Compound & Symmetry & System & Method & Remark & Result \\
\hline
C54 TiSi2(001) under a thin melt-quenched Al2O3 layer & - & layer of 51 atoms per nm², mean of 2 samples, 157 Å² surface cell, with a the shortest axis and c the longest & r²SCAN + Boltzmann transport & this method missed its lab check on pure metals; a learned potential made the layer; the bare face reconstructs in this cell & diffuse scattering fraction 1 - p (0 for specular scattering) 0.548; resistivity increase due to surface scattering times film thickness, per surface, for thick films, averaged over the direction of current flow 9.00 μΩ cm nm; thickness-normalized surface resistivity contribution, Δρ·t per surface, thick film, [100] current direction 9.07 μΩ cm nm; thickness-normalized surface resistivity contribution, Δρ·t per surface, thick film, [010] current direction 8.92 μΩ cm nm \\
Si(110) surface with its remaining dangling bonds terminated by H & - & reaction SiH2CH3* → SiH* + CH4(g) (elimination from an adsorbed fragment; the group's CH3 leaves with one of its own H atoms) at two bonded surface atoms (Si-SiH2CH3 and Si-H), 1.25 nm² cell & rev-vdW-DF2//r²SCAN+rVV10 & not checked against measurements & reaction energy including product desorption 1.70 eV; ΔE(ads. products), pre-desorption reaction energy 1.56 eV; desorption energy of the volatile product 0.13 eV \\
amorphous In-Ga-O with In:Ga = 3:1 & - & O atom (bonded to 3 Ga; 3.56 Å from the defect) at interstitial H (charge -1; as H on metal; nearest metals Ga at 1.7 Å, In at 1.7 Å, Ga at 2.6 Å, In at 2.9 Å and In at 3.4 Å) & HSE06 on r²SCAN geometries & such values missed their lab check; a learned potential made the glass; usually not the lowest form at this charge; includes a lasting rearrangement of the glass & C_Q(¹⁷O) 3.92 MHz \\
the reaction NH2NH* → NH2* + NH* on Ir(211) & - & - & harmonic transition-state theory on optB88-vdW//rev-vdW-DF2 & the same calculation in rev-vdW-DF2 missed its lab check on barriers & log10(k_f/s⁻¹) at 200 °C 9.3; log10(k_f/s⁻¹) at 300 °C 10.2; log10(k_f/s⁻¹) at 400 °C 10.9; log10 k_b (s⁻¹ per site, unit coverages) at 300 °C -7.5 \\
amorphous HfAl2O5 & - & one He atom, at one cell's bottleneck, in a ring of 4 Al, 2 Hf and 6 O atoms, centred 1.83 Å from the nearest atom of the undisturbed glass, closest contact He to O 2.07 Å & rev-vdW-DF2 on r²SCAN+rVV10 geometries & not checked against measurements; a learned potential made the glass & E_TS − E_gas for permeation (TS: highest point of the easiest path through the glass, gas: free-gas reference state) 1.35 eV; diffusion barrier (highest point on the lowest-barrier path through the glass, relative to the lowest-energy site) 1.16 eV \\
clean Ge(001)-2×1 & - & reaction Si2H6(g) → Si2H5* + H* (dissociative adsorption) at the two atoms of one dimer (bare Ge and bare Ge), 2.56 nm² cell & transition-state theory on RPBE//r²SCAN+rVV10 & r2SCAN+rVV10 missed its lab check on barriers & log10 of the reaction rate per free site in s⁻¹ from the gas at 1 Torr and 300 °C -5.1; log10 of the reaction rate per free site in s⁻¹ from the gas at 1 Torr and 400 °C -4.1; log10 of the reaction rate per free site in s⁻¹ from the gas at 1 Torr and 500 °C -3.3 \\
Mo & Im-3m & unsupported (110) film with a thickness of 1.12 nm, made, 5 atomic layers, 300 K, current along [1-1-1] & RPBE on rescaled r²SCAN geometries & not checked against measurements & G_ball/W 19.7 G₀/nm; ballistic conductance normalised to cross-sectional area 1.36 ×10¹⁵ S/m²; specific ballistic conductance (G/A) divided by its bulk value 1.11; σ/σ_bulk (same constant τ) 0.930 \\
C & Fd-3m & Ni on C's site, net spin 0 μB at charge +2 and 1 μB at charge +1 & DD-r²SCAN & such values missed their lab check & emission FWHM at 0 K for electron capture in charge state +2 0.23 eV \\
a-InGaZnO4 (6.9 OH/nm²) & - & Cl atom (bonded to Al, and to Zn of the surface; accepting an H bond from O) of intact adsorbed AlMe2Cl, coverage 0.86 per nm² & PBEsol ΔSCF on r²SCAN+rVV10 geometries & not checked against measurements; one small patch, and a learned potential made the glass; the surface is metastable, as it has a lower form; a bond of the surface opens & core-level Cl 2p3/2 binding-energy shift (relative to Cl bonded to Al in gaseous AlMe2Cl) -1.31 eV \\
RuH* → Ru* + H* on Ru(0001) & - & - & RPBE//rev-vdW-DF2 & - & activation energy from the adsorbed reactant 0.16 eV \\
gas-phase ion-pair formation e⁻ + InMe(NHMe) → InMe⁻ + NHMe⁺ (rearranged) + e⁻ & - & - & ωB97M-V//ωB97X-D3(BJ) & not checked against measurements & thermochemical threshold at 0 K 7.14 eV \\
amorphous phase of In-Ga-Zn-O with 5:1:3 cation stoichiometry & - & O atom (bonded to 3 In; 3.75 Å from the defect) at interstitial H (charge +1; as a hydroxyl; nearest metals In at 2.6 Å, Zn at 2.6 Å, In at 2.6 Å, In at 2.6 Å and In at 2.7 Å) & HSE06 on r²SCAN geometries & such values missed their lab check; a learned potential made the glass & C_Q(¹⁷O) 5.76 MHz \\
substitutional Rh on the Ta site in amorphous Ta40W35Si25 & - & mean over sites & PBEsol on r²SCAN geometries & not checked against measurements; a learned potential made the glass; only 2 sites gave a value; sites were chosen for an easy hop of the host's atom & impurity–vacancy binding energy with a neighboring V_Ta (positive values mean attraction) 0.00 eV; E_m into a neighbouring V_Ta 0.87 eV; vacancy-assisted diffusion activation energy measured from the Ta self-diffusion value (difference of migration barriers, less the binding to the vacancy) 0.00 eV \\
wurtzite AlN alloyed with In and Gd at 12.5% and 12.5% of the cation sites, respectively & - & stress-free, one quasi-random Al36In6Gd6N48 cell & HSE06 & - & clamped static relative permittivity perpendicular to the c axis 9.30; ε_33^S (static) 11.33 \\
clean TaC(100) surface with an adsorbed Ta_3 cluster & - & lowest form found, unreacted with the surface & RPBE & the same calculation in r2SCAN+rVV10 missed its lab check; rests on an intact structure that is metastable against reacting with the surface & −E_form per atom of the adsorbed cluster, relative to isolated adatoms (positive = stable) 1.19 eV; detachment energy of one atom to an isolated adatom 1.62 eV; energy per atom relative to the bulk metal 1.80 eV; E_b = (E_slab + n E_atom − E_cluster/slab)/n 5.68 eV \\
Ia-3 phase of In2O3 in which gallium substitutes for 6.25% of the indium atoms (1.9×10²¹ dopants per cm³) & - & periodic array of neutral dopants, site beside 6 O, at the undoped r2SCAN lattice, site symmetry -3, no spin-orbit coupling & LAK on r²SCAN geometries & not checked against measurements; another form is close in energy, and other methods may prefer it & theoretical minimum filled-to-empty band gap E_gap of the doped material across the Brillouin-zone sampling points 1.842 eV \\
single gas-phase pair of neutral Br and In atoms & - & lowest electronic state found, relative to the separate atoms & scalar-relativistic LDA & not checked against measurements & E_int at R = 1.3 Å 50.93 eV; E_int at R = 1.4 Å 32.64 eV; E_int at R = 1.5 Å 20.30 eV; E_int at R = 1.6 Å 11.88 eV; E_int at R = 1.8 Å 2.199 eV; E_int at R = 2 Å -2.220 eV \\
gas-phase ion-pair formation e⁻ + SiMe(NEt2) → Si(NEt2)⁺ + CH3⁻ + e⁻ & - & - & r²SCAN-D4//ωB97X-D3(BJ) & not checked against measurements & thermochemical threshold at 0 K 9.13 eV \\
6R-CaSi2 & R-3m & - & r2SCAN & - & a_hex 3.869 Å; c-axis length of the hexagonal unit cell 30.322 Å \\
gaseous C2H5Br & - & name: bromoethane & ωB97M-V//ωB97X-D3(BJ) & - & bromine 4p content of the orbital containing the added electron in the fragmented negative ion 98 %; r_rms of the excess-electron orbital (fragmented anion) 1.4 Å \\
bare (0001)-oriented α-Al2O3 substrate & - & ordered monolayer of the alcohol C8H18O (R-OH → RO* + H*, R = octyl, H* on a surface anion), 2.56 molecules per nm², 1 per cell & optB88-vdW on rev-vdW-DF2 geometries & this kind of calculation missed its lab check; such changes were mostly too negative & WF shift vs. uncoated substrate (flat-band vacuum-level step) 1.06 eV \\
khatyrkite (Al2Cu) & - & - & PBEsol & not checked against measurements & squared Drude plasma frequency (ħω_p)² along a 73.1 eV²; square of the intraband plasma energy along the c axis 84.2 eV² \\
OH⁻-induced splitting of GeH2(OH)-TeGeH3 (GeTe model cluster) at its Ge–Te bond under aqueous conditions & - & 3 further explicit waters, etchant at 1 mol/L, direct path with no adduct & r²SCAN-D4/SMD//B3LYP-D4 & this method missed its lab check & complexation free energy at 25 °C (reactant complex minus separated reactants) 2.9 kJ mol⁻¹; ΔG‡ relative to separated reactants (Ge-O forming, Ge-Te breaking, 25 °C) 41.9 kJ mol⁻¹; relative Gibbs energy of the post-reaction complex (25 °C, separated reactants as zero) -24.0 kJ mol⁻¹ \\
V_O+SH near the interface of amorphous Al2O3 on amorphous InGaZnO4 & - & 0.6 Å into the amorphous Al2O3 from interface 1 & TASK & one site in one model; the glass itself may hold the carrier; the passivant doesn't stay bonded at the defect; includes a wider rearrangement of the stack; the same calculation in HSE06 missed its lab check & (+3/+1) charge transition level above the VBM of amorphous InGaZnO4 0.79 eV \\